Q: What does r2SCAN-D4/SMD//B3LYP-D4 give for the aqueous oxidation of the Si-C bond of Si(OH)3-CH3 (a cluster model of a low-k organosilicate) by HO2⁻ (3 additional explicit water molecules, 1 M etchant, stepwise oxidation) (remark: this method missed its lab check)?
A: The ΔG‡ at 25 °C (maximum rise in G from the reactants or any prior minimum) is 74.9 kJ/mol and the per-bond log10 TST rate (rate in s⁻¹) for 1 M etchant at T = 25 °C is -0.3.

Q: What does ωB97M-V/SMD//B3LYP-D4 give for Si-H scission by F⁻(aq) (SiGe model cluster: Si(GeH3)2(OH)-H) (3 additional explicit H₂O, etchant at 1 mol L⁻¹, associative reaction path) (remark: this method missed its lab check; rough, as its top isn't a saddle)?
A: The ΔG‡ at 25 °C (maximum rise in G from the reactants or any prior minimum) is 88.0 kJ/mol, the per-bond log10 TST rate (rate in s⁻¹) for 1 M etchant at T = 25 °C is -2.6 and the common logarithm of the per-bond second-order rate constant k_2 in L mol⁻¹ s⁻¹ (Eyring theory, 25 °C, infinite dilution) is -2.6.

Task: estimate the r2SCAN-D4/SMD//B3LYP-D4 result for the H3O⁺-assisted cleavage of the Si–N bond of SiF3-NHSiH3 (a Si3N4 model cluster) by H3PO4 in water (3 additional explicit water molecules, 1 M preassociated etchant, associative pathway) (remark: this method missed its lab check; ωB97M-V's Si-N barriers are far below those from measured etch rates).
Answer: ΔG‡ at 25 °C (maximum rise in G from the reactants or any prior minimum) 53.1 kJ/mol and log10 k (Eyring, per bond, k in s⁻¹, 25 °C, 1 M preassociated etchant) 3.5

Q: What does r2SCAN-D4/SMD//B3LYP-D4 give for the aqueous-phase attack of the HF2⁻ ion that cleaves the Si–N bond of Si(NH2)2F-NHSiH3 (a cluster representing silicon nitride) (1 further explicit water, etchant at 1 mol/L, associative path) (remark: this method missed its lab check; probably overstates the barrier, as another protonated group would leave first; with so few waters the separated reactants lie too high, so the etchant seems too reactive; ωB97M-V's Si-N barriers are far below those from measured etch rates)?
A: The ΔG‡ at 25 °C (maximum rise in G from the reactants or any prior minimum) is 46.5 kJ/mol and the per-bond log10 TST rate (rate in s⁻¹) for 1 M etchant at T = 25 °C is 4.6.

Q: What does ωB97M-V/C-PCM//B3LYP-D4 give for the aqueous cleavage of the Si-O bond of Si(NH2)2(OH)-OSiH3 (a cluster model of silicon oxynitride) by HF with H3O⁺ (3 further explicit waters, etchant at 1 mol/L, its parts already together, associative path) (remark: this method missed its lab check; probably overstates the barrier, as another protonated group would leave first)?
A: The ΔG‡ at 25 °C (maximum rise in G from the reactants or any prior minimum) is 34.7 kJ/mol and the log10 k (Eyring, per bond, k in s⁻¹, 25 °C, 1 M preassociated etchant) is 6.7.

Q: What does r2SCAN-D4/SMD//B3LYP-D4 give for Si–Br bond cleavage by F⁻ in SiH(SiH3)2–Br (a cluster model of halogen-etched silicon) in aqueous solution (3 additional explicit H₂O, etchant at 1 mol L⁻¹, associative reaction path) (remark: this method missed its lab check; rough, as its top isn't a saddle)?
A: The ΔG‡ at 25 °C (maximum rise in G from the reactants or any prior minimum) is 32.0 kJ/mol and the per-bond log10 TST rate (rate in s⁻¹) for 1 M etchant at T = 25 °C is 7.2.

Q: What does DLPNO-CCSD(T)/CBS//B3LYP-D4 plus ωB97M-V/SMD solvation give for the breaking of the Si-O bond in Si(OH)3-OH with NH2O⁻ as the aqueous etching species (3 additional explicit H₂O, etchant at 1 mol L⁻¹, associative reaction path) (remark: this method missed its lab check)?
A: The ΔG‡ at 25 °C (maximum rise in G from the reactants or any prior minimum) is 74.9 kJ/mol and the per-bond log10 TST rate (rate in s⁻¹) for 1 M etchant at T = 25 °C is -0.3.

Task: estimate the ωB97M-V/C-PCM//B3LYP-D4 result for the reaction in which the F⁻ anion in water splits the Si–N bond of SiH-NH at one vertex of a Si4(NH)6 cage mimicking silicon nitride (all other vertices bearing H) (3 additional explicit H₂O, etchant at 1 mol L⁻¹, associative reaction path) (remark: this method missed its lab check; ωB97M-V's Si-N barriers are far below those from measured etch rates).
Answer: ΔG‡ at 25 °C (maximum rise in G from the reactants or any prior minimum) 55.5 kJ/mol and per-bond log10 TST rate (rate in s⁻¹) for 1 M etchant at T = 25 °C 3.1

Q: What does r2SCAN-D4/SMD//B3LYP-D4 give for the aqueous cleavage of the Si-H bond of Si(SiH3)2(OH)-H (a cluster model of silicon) by HF (3 further explicit waters, etchant at 1 mol/L, associative path) (remark: this method missed its lab check)?
A: The ΔG‡ at 25 °C (maximum rise in G from the reactants or any prior minimum) is 55.8 kJ/mol and the per-bond log10 TST rate (rate in s⁻¹) for 1 M etchant at T = 25 °C is 3.0.

Q: What does DLPNO-CCSD(T)/CBS//B3LYP-D4 plus ωB97M-V/SMD solvation give for HF2⁻ attack on a Ge(SiH3)(OH)2-SiH3 cluster representing SiGe with Ge–Si bond rupture in aqueous medium (no further explicit waters, etchant at 1 mol/L, associative path) (remark: this method missed its lab check; with so few waters the separated reactants lie too high, so the etchant seems too reactive; ωB97M-V's barriers for Ge and SiGe are far above those from measured etch rates)?
A: The ΔG‡ at 25 °C (maximum rise in G from the reactants or any prior minimum) is 122.6 kJ/mol and the per-bond log10 TST rate (rate in s⁻¹) for 1 M etchant at T = 25 °C is -8.7.

Task: estimate the ωB97M-V/C-PCM//B3LYP-D4 result for the breaking of the silicon-silicon bond in SiH2(OH)-SiF3 (a molecular model of silicon) by the HF2⁻ ion in water (explicit solvation by 3 further H2O, 1 mol dm⁻³ etchant, associative mechanism as an alternative to the lowest route found) (remark: this method missed its lab check).
Answer: ΔG‡ at 25 °C (maximum rise in G from the reactants or any prior minimum) 25.4 kJ/mol

Task: estimate the PBE0-D3(BJ)/SMD//B3LYP-D4 result for the aqueous cleavage of the Ti-N bond of Ti(OOH)(OH)2-NHTi(OH)3 (a cluster model of titanium nitride in peroxide) by H2O2 (keeping its O-O bond) (3 further explicit waters, etchant at 1 mol/L, an alternative to the lowest path found, a path on which the metal first binds the new group) (remark: this method missed its lab check; the metal has fewer neighbors than in many solids, so may react far more easily than its film; the metal may hold too few waters; ωB97M-V's barriers on metals are below measured ones; forms with a further bridge, which can be much lower, were left out).
Answer: ΔG‡ at 25 °C (maximum rise in G from the reactants or any prior minimum) 51.1 kJ/mol

Task: estimate the DLPNO-CCSD(T)/CBS//B3LYP-D4 plus ωB97M-V/SMD solvation result for the breaking of the silicon-silicon bond in Si(OH)3-SiH2OH (a molecular model of silicon) by the OH⁻ ion in water (3 additional explicit H₂O, etchant at 1 mol L⁻¹, associative reaction path) (remark: this method missed its lab check).
Answer: ΔG‡ at 25 °C (maximum rise in G from the reactants or any prior minimum) 49.7 kJ/mol and per-bond log10 TST rate (rate in s⁻¹) for 1 M etchant at T = 25 °C 4.1

Task: estimate the ωB97M-V/C-PCM//B3LYP-D4 result for Ge–Ge bond scission in Ge(GeH3)(OH)2-GeH3 (Ge cluster model) by aqueous HF2⁻ in the presence of NH4⁺ (associative alternative to the most favorable pathway found, 1 M etchant as a preformed complex, 3 added explicit waters) (remark: this method missed its lab check; ωB97M-V's barriers for Ge and SiGe are far above those from measured etch rates).
Answer: ΔG‡ at 25 °C (maximum rise in G from the reactants or any prior minimum) 132.0 kJ/mol

Q: What does ωB97M-V/C-PCM//B3LYP-D4 give for Si–H bond cleavage in SiH3-H by H2O in aqueous solution (+3 explicit H2O, pure H2O, direct, no adduct) (remark: this method missed its lab check)?
A: The ΔG‡ at 25 °C (maximum rise in G from the reactants or any prior minimum) is 137.9 kJ/mol and the log10 k (Eyring, per bond, k in s⁻¹, 25 °C, pure water) is -11.4.

Q: What does LC-ωPBE-D3(BJ)/SMD//B3LYP-D4 give for the aqueous cleavage of the Si-Si bond of SiF-Si under the dimer of a nine-atom cage cut from Si(100) and capped with H (a cluster model of silicon) by water (+3 explicit H2O, pure H2O, direct, no adduct) (remark: this method missed its lab check; a structure keeps a stray imaginary mode; the vibrations don't confirm a saddle; a lower path may exist)?
A: The ΔG‡ at 25 °C (maximum rise in G from the reactants or any prior minimum) is 111.3 kJ/mol and the log10 k (Eyring, per bond, k in s⁻¹, 25 °C, pure water) is -6.7.

Task: estimate the r2SCAN-D4/SMD//B3LYP-D4 result for the aqueous oxidation of the Si-C bond of Si(OH)3-CH2SiH3 (a cluster model of SiC or SiCO) by peracetic acid (3 further explicit waters, etchant at 1 mol/L, an alternative to the lowest path found, multistep oxidation) (remark: this method missed its lab check).
Answer: ΔG‡ at 25 °C (maximum rise in G from the reactants or any prior minimum) 94.8 kJ/mol

Task: estimate the DLPNO-CCSD(T)/CBS//B3LYP-D4 plus ωB97M-V/SMD solvation result for the aqueous cleavage of the Si-B bond of Si(OH)3-BH3⁻ (a cluster model of boron-doped silicon) by water (+3 explicit H2O, pure H2O, direct, no adduct) (remark: this method missed its lab check).
Answer: ΔG‡ at 25 °C (maximum rise in G from the reactants or any prior minimum) 149.5 kJ/mol and log10 k (Eyring, per bond, k in s⁻¹, 25 °C, pure water) -13.4

Q: What does ωB97M-V/C-PCM//B3LYP-D4 give for the Si-Si oxidation step for Si in NH3/H2O2/H2O solution (cluster model: Si(SiH3)(OH)2-SiH3) (stepwise oxidation mechanism, with 3 additional explicit waters, etchant as a preformed complex at 1 M) (remark: this method missed its lab check)?
A: The ΔG‡ at 25 °C (maximum rise in G from the reactants or any prior minimum) is 54.6 kJ/mol and the log10 k (Eyring, per bond, k in s⁻¹, 25 °C, 1 M preassociated etchant) is 3.2.

Q: What does r2SCAN-D4/SMD//B3LYP-D4 give for the aqueous cleavage of the Si-O bond of Si(CH=CH2)(OH)2-OSiH3 (a cluster model of a low-k film or a silane's monolayer) by acid hydrolysis with H3O⁺ (3 further explicit waters, etchant at 1 mol/L, associative path) (remark: this method missed its lab check; a structure keeps a stray imaginary mode; probably too high, as the hydronium must stay beside the bond)?
A: The ΔG‡ at 25 °C (maximum rise in G from the reactants or any prior minimum) is 82.1 kJ/mol and the per-bond log10 TST rate (rate in s⁻¹) for 1 M etchant at T = 25 °C is -1.6.

Task: estimate the PBE0-D3(BJ)/SMD//B3LYP-D4 result for the H3O⁺-assisted cleavage of the Si–N bond of Si(NHSiH3)F2-NHSiH3 (a Si3N4 model cluster) by HF in water (associative alternative to the most favorable pathway found, 1 M etchant as a preformed complex, 3 added explicit waters) (remark: this method missed its lab check; ωB97M-V's Si-N barriers are far below those from measured etch rates).
Answer: ΔG‡ at 25 °C (maximum rise in G from the reactants or any prior minimum) 49.8 kJ/mol

Task: estimate the PBE0-D3(BJ)/SMD//B3LYP-D4 result for the aqueous reaction between the OH⁻ anion and Ge(OH)3-H that breaks the Ge–H bond (3 additional explicit H₂O, etchant at 1 mol L⁻¹, associative reaction path) (remark: this method missed its lab check; ωB97M-V's barriers for Ge and SiGe are far above those from measured etch rates).
Answer: ΔG‡ at 25 °C (maximum rise in G from the reactants or any prior minimum) 86.8 kJ/mol and per-bond log10 TST rate (rate in s⁻¹) for 1 M etchant at T = 25 °C -2.4

Task: estimate the ωB97M-V/SMD//B3LYP-D4 result for the aqueous oxidation of the In-P bond of In(OH)2(H2O)-PH2 (a cluster model of InP) by H2O2 (3 further explicit waters, etchant at 1 mol/L, multistep oxidation) (remark: this method missed its lab check; probably too high, as this functional overestimates saddles with a long O-O bond; the metal has fewer neighbors than in many solids, so may react far more easily than its film; the metal may hold too few waters; ωB97M-V's barriers on metals are below measured ones).
Answer: ΔG‡ at 25 °C (maximum rise in G from the reactants or any prior minimum) 127.6 kJ/mol and per-bond log10 TST rate (rate in s⁻¹) for 1 M etchant at T = 25 °C -9.6

Q: What does DLPNO-CCSD(T)/CBS//B3LYP-D4 plus ωB97M-V/SMD solvation give for Si-Si bond oxidation in an aqueous medium with ClO⁻ as the oxidant (silicon represented by a SiH(SiH3)2-SiH3 cluster) (3 addl. explicit H2O, 1 M etchant, alt. path (not lowest found), stepwise oxidation) (remark: this method missed its lab check; the vibrations don't confirm a saddle)?
A: The ΔG‡ at 25 °C (maximum rise in G from the reactants or any prior minimum) is 56.0 kJ/mol.

Task: estimate the ωB97M-V/C-PCM//B3LYP-D4 result for aqueous-phase Si–N bond breaking by HF in silicon nitride modeled by the Si(NH2)2F-NHSiH3 cluster (explicit solvation by 4 further H2O, 1 mol dm⁻³ etchant, associative mechanism as an alternative to the lowest route found) (remark: this method missed its lab check; ωB97M-V's Si-N barriers are far below those from measured etch rates).
Answer: ΔG‡ at 25 °C (maximum rise in G from the reactants or any prior minimum) 75.3 kJ/mol

Q: What does ωB97M-V/SMD//B3LYP-D4 give for the aqueous cleavage of the Ti-N bond of Ti(OH)3-NHTi(OH)3 (a cluster model of the oxidised surface of a nitride of Ti) by HF2⁻ (3 further explicit waters, etchant at 1 mol/L, a path on which the metal first binds the new group) (remark: this method missed its lab check; the metal has fewer neighbors than in many solids, so may react far more easily than its film; the metal may hold too few waters; ωB97M-V's barriers on metals are below measured ones; forms with a further bridge, which can be much lower, were left out)?
A: The ΔG‡ at 25 °C (maximum rise in G from the reactants or any prior minimum) is 38.3 kJ/mol and the per-bond log10 TST rate (rate in s⁻¹) for 1 M etchant at T = 25 °C is 6.1.

Q: What does r2SCAN-D4/SMD//B3LYP-D4 give for Si–O bond cleavage in SiF3-OB(OH)2 (a borosilicate glass cluster model) by HF2⁻ in aqueous solution (explicit solvation by 3 further H2O, 1 mol dm⁻³ etchant, associative mechanism as an alternative to the lowest route found) (remark: this method missed its lab check; rough, as a constrained structure stands in for a saddle)?
A: The ΔG‡ at 25 °C (maximum rise in G from the reactants or any prior minimum) is 22.3 kJ/mol.

Task: estimate the LC-ωPBE-D3(BJ)/SMD//B3LYP-D4 result for the aqueous cleavage of the In-N bond of In(OH)F(H2O)-NHIn(OH)2(H2O) (a cluster model of InN) by OH⁻ (3 further explicit waters, etchant at 1 mol/L, hydrolysis) (remark: this method missed its lab check; the metal has fewer neighbors than in many solids, so may react far more easily than its film; the metal may hold too few waters; ωB97M-V's barriers on metals are below measured ones; forms with a further bridge, which can be much lower, were left out).
Answer: ΔG‡ at 25 °C (maximum rise in G from the reactants or any prior minimum) 63.2 kJ/mol and per-bond log10 TST rate (rate in s⁻¹) for 1 M etchant at T = 25 °C 1.7

Q: What does ωB97M-V/C-PCM//B3LYP-D4 give for the splitting of the Ti–N bond of Ti(OH)3-NHTi(OH)3 (a molecular model of the oxidised surface of titanium nitride) on reaction with HBr in water (via initial addition of the incoming ligand to the metal, 1 M etchant as a preformed complex, 3 added explicit waters) (remark: this method missed its lab check; the metal has fewer neighbors than in many solids, so may react far more easily than its film; the metal may hold too few waters; ωB97M-V's barriers on metals are below measured ones; forms with a further bridge, which can be much lower, were left out)?
A: The ΔG‡ at 25 °C (maximum rise in G from the reactants or any prior minimum) is 34.9 kJ/mol and the log10 k (Eyring, per bond, k in s⁻¹, 25 °C, 1 M preassociated etchant) is 6.7.

Task: estimate the ωB97M-V/C-PCM//B3LYP-D4 result for the aqueous cleavage of the Si-N bond of Si(OH)3-NHSi(OH)3 (a cluster model of silicon nitride) by HF2⁻ (3 further explicit waters, etchant at 1 mol/L, associative path) (remark: this method missed its lab check; ωB97M-V's Si-N barriers are far below those from measured etch rates).
Answer: ΔG‡ at 25 °C (maximum rise in G from the reactants or any prior minimum) 47.5 kJ/mol and per-bond log10 TST rate (rate in s⁻¹) for 1 M etchant at T = 25 °C 4.5

Q: What does ωB97M-V/C-PCM//B3LYP-D4 give for the aqueous cleavage of the In-N bond of In(OH)2(H2O)-NHIn(OH)2(H2O) (a cluster model of InN) by H2O2 (keeping its O-O bond) (3 further explicit waters, etchant at 1 mol/L, a path on which the metal first binds the new group) (remark: this method missed its lab check; the metal has fewer neighbors than in many solids, so may react far more easily than its film; the metal may hold too few waters; ωB97M-V's barriers on metals are below measured ones; forms with a further bridge, which can be much lower, were left out)?
A: The ΔG‡ at 25 °C (maximum rise in G from the reactants or any prior minimum) is 76.2 kJ/mol and the per-bond log10 TST rate (rate in s⁻¹) for 1 M etchant at T = 25 °C is -0.6.

Task: estimate the PBE0-D3(BJ)/SMD//B3LYP-D4 result for the cleavage of the Ge–Si bond by HF in water for the GeH2(SiH3)-SiH3 cluster model of SiGe (with 3 extra water molecules treated explicitly, 1 mol L⁻¹ etchant, direct pathway involving no adduct) (remark: this method missed its lab check; ωB97M-V's barriers for Ge and SiGe are far above those from measured etch rates).
Answer: ΔG‡ at 25 °C (maximum rise in G from the reactants or any prior minimum) 172.6 kJ/mol and per-bond log10 TST rate (rate in s⁻¹) for 1 M etchant at T = 25 °C -17.4